Simulation summary

Compound	Space group	Case	Theory	Remark	Result
rhombohedral NaYTe2	No. 166	hydrogen interstitial (H_i)	r2SCAN, against HSE06's band edges	-	defect's donor level, below the conduction-band bottom 1.09 eV; defect's acceptor level, above the valence-band top 0.81 eV; defect's deepest level, from the nearer band edge 0.81 eV
tetragonal YRh2B2C	No. 139	-	r²SCAN	-	net magnetic moment 0.00 μB/atom
tetragonal GdAlSi	No. 109	(112) face	r²SCAN	-	barrier to splitting adsorbed H2 in r2SCAN 0.38 eV; barrier to splitting gaseous H2 in r2SCAN 0.14 eV; energy of H2's fragments side by side in r2SCAN -0.94 eV; transition-state energy for splitting H2 in r2SCAN 0.14 eV; adsorption energy of whole H2 in r2SCAN -0.24 eV
cubic Y2NiRh	No. 225	(111) face, spin-restricted	r²SCAN	-	surface energy 1.31 J/m2
tetragonal CsPt2Ge2	No. 139	(001) face, alternative termination	GGA-PBE	-	surface energy 0.40 J/m2
1T-Gd2CCl2	-	-	r2SCAN+rVV10	the magnetic order is undecided	largest atomic moment 6.96 μB; magnetisation 0.00 T; lead of parallel spins over the best other order 0.0 meV per magnetic atom
Cs3TaS4	I-43m	-	r2SCAN+rVV10	-	formation energy -1.48 eV/atom
crystal of GaN with magnesium doping of 10^17 per cm³, thermally annealed at 800 °C following 1250 °C growth at anion share 1 under hydrogen at 10^−2 bar	-	-	VASP (PBEsol with hybrid band edges)	hydrogen from H2 or its compound with the anion, whichever gives it the lower chemical potential	acceptor level 0.529 eV
barium–oxygen complex in 10 nm thick Ga20In16N36	-	-	VASP (HSE06 on PBE+U geometries)	-	level above the valence edge 0.6584 eV; barrier to electron capture 0.251 eV; log10 of the SRH lifetime -7.47 s; log10 of the internal quantum efficiency at 10 A/cm² 0.453 %
rhombohedral K2BaCe2As4	No. 166	-	r2SCAN+rVV10	-	density 4.76 g/cm³; cohesive energy 3.90 eV/atom
rhombohedral hafnium nitride iodide	No. 166	-	HSE	-	computed band gap 1.75 eV
monoclinic Sr2P2Se6	No. 14	hydrogen interstitial (H_i)	the study of a defect (r2SCAN+rVV10, against HSE06's band edges)	-	defect's formation energy in mid-gap, under the growth that favours it 1.88 eV